- InGa5AsSb5 [Cm]: LAK conduction-band effective mass 0.03 m_0
- Zn2SeTe [P3m1]: LAK conduction-band effective mass 0.17 m_0